Calculated properties

RPBE ΔSCF on r2SCAN+rVV10 geometries gives a surface Co atom (bonded to 9 Co, and to Si and Cl of the adsorbate; 0.2 Å above the adsorbate-free surface's top heavy atom) beside reacted SiCl4 (split into Cl2Si (on Co) and 2 × Cl (on Co)) on bare Co(0001) (coverage 1.19 per nm²) (remark: its lab check passed, but had no case like this; its calibration, in a metal, may not carry over; other products may be lower; about the mean of a spin-split line) a Co 2p3/2 BE (vs. EF, one-point calibration to experiment) of 778.12 eV.